Computed values

We ran RPBE//rev-vdW-DF2 on the reaction HI* → H* + I* on Ir(111) precovered with 1.9 hfac per nm² (1.61 nm² cell, hfac: hexafluoroacetylacetonate) (remark: the saddle is mainly another motion than the bond's breaking) and found that its barrier height from the adsorbed reactant to the transition state is 0.12 eV and its E<sub>TS</sub> − E(separately adsorbed products) is 1.48 eV.
When the reaction Rh(acac)(CO)2* → Rh(acac)(CO)* + CO* on Rh(100) (acac: acetylacetonate) is calculated with optB88-vdW//rev-vdW-DF2 (remark: the same calculation in rev-vdW-DF2 missed its lab check), the barrier height from the adsorbed reactant to the transition state is 0.22 eV and the transition-state energy relative to the gas-phase reactant is -3.78 eV.